| Crystal | Symmetry | Case | Method | Remark | Result |
|---|---|---|---|---|---|
| CaTl3 | Pm-3m | r2SCAN-optimized geometry | PBEsol | - | ballistic conductance per area (across the (001) plane) 0.739 ×10¹⁵ S/m²; ballistic conductance per area (across the (110) plane) 0.776 ×10¹⁵ S/m²; ballistic conductance per area (across the (111) plane) 0.771 ×10¹⁵ S/m² |
| HCN(a) → CH(a) + N(a) on CoSi2(110)-Co/Si | - | - | harmonic transition-state theory on rev-vdW-DF2 | this method missed its lab check on barriers | log10 of the forward rate constant in s⁻¹ (200 °C) 2.8; log10 of the forward rate constant in s⁻¹ (300 °C) 4.6; log10 of the forward rate constant in s⁻¹ (400 °C) 5.9; log10 of the backward rate constant in s⁻¹ (300 °C, per site at unit coverages) 2.5; log10 of the reaction probability per collision from the gas (300 °C) -0.4 |
| amorphous InGaZnO4 with 6.9 OH per nm² | - | reaction [C4H9S]* + Ru(tmm)(CO)3 → [C4H9S]Ru(tmm)(CO)2* + CO (Ru(tmm)(CO)3 = tricarbonyl(trimethylenemethane)ruthenium) at a full inhibitor layer of butanethiol (bound by BuSH + OH* → C4H9S* + H2O; 5.2 per nm²), less one molecule per cell,, 1.16 nm² cell, gas at 10 Pa | transition-state theory on rev-vdW-DF2//r²SCAN+rVV10 | not checked against measurements; an unconfirmed saddle; one patch of a glass that a learned potential made; the slab has a lower form; with estimated vibrations | Arrhenius activation energy of the reaction from the adsorbed state (250 °C) 2.31 eV; log10 of the rate constant of the reaction from the adsorbed state in s⁻¹ (250 °C) -9.4; log10 of the reverse rate constant in s⁻¹ (250 °C) 9.7; log10 of the reaction probability per collision (250 °C) -24.0 |
| amorphous HfO2 with 6.7 OH/nm² | - | H2O adsorbed on a full inhibitor layer of 3-hexyne (bound by hexyne + H* → C6H11*; 2.5 per nm²), cell footprint 1.19 nm², gas pressure set to 10 Pa | transition-state theory on optB88-vdW//r²SCAN+rVV10 | r2SCAN+rVV10 missed its lab check on layers' densities and losses; one patch of a glass that a learned potential made | log10 of the equilibrium fractional coverage by the intact molecule, ignoring reactions (250 °C) -3.5 |
| nickel monoaluminide (NiAl) | Pm-3m | B bound to the Ni vacancy | r²SCAN | not checked against measurements | log10 of the vacancies per host atom needed to trap half of the B (100 °C) -19.1; log10 of the vacancies per host atom needed to trap half of the B (400 °C) -11.0; log10 of the vacancies per host atom needed to trap half of the B (800 °C) -7.2 |
| an O vacancy near the interface of amorphous SiO2 on amorphous InGaZnO4 | - | 1.3 Å into the amorphous SiO2 from interface 2, total charge +1, reaction: among the atoms of Si-H-Si, a step that breaks In-O, Zn-O, Zn-O, O-Si and Si-H and forms In-O, Zn-O, Si-Si and O-H | r²SCAN + harmonic transition-state theory | one path at one site in one model; a more direct path may be much lower; the products have a lower arrangement; only H's modes are counted; no tunnelling; not checked against measurements | kinetic isotope effect on the reverse rate, hydrogen over deuterium (at 125 °C) 3.0; kinetic isotope effect on the reverse rate, hydrogen over deuterium (at 400 °C) 2.0 |
| Cl at the asymmetric 60° grain boundary (-9 3 4)/(-5 -1 20) in C11b MoSi2 | - | lowest-energy decoration found, 3.32 solute atoms per nm² | PBEsol + Landauer transport | the same calculation in r2SCAN missed its lab check on pure metals' clean boundaries; the solute changed the boundary's structure; a lower structure may exist; sensitive to the cell, as the crystal has few channels | specific resistance added to the clean boundary's 10.1 fΩ m²; specific resistance 28.5 fΩ m²; mean electron reflection probability (incident from the (-9 3 4) grain) 78.2 %; mean electron reflection probability (incident from the (-5 -1 20) grain) 82.1 %; Landauer conductance per area 0.02811 ×10¹⁵ S/m² |
| GaN(0001) with 0.75 ML OH and 0.25 ML H2O on the top-layer Ga atoms | - | band of the O-H stretch of hydrogen-bonded OH2 bonded to Ga (the 4th highest in wavenumber of 5 such; 2 modes per cell), cell covering 1.0 square nanometres | rev-vdW-DF2 | the slab has an unscreened polarization field | mean length of the stretching bonds 1.032 Å |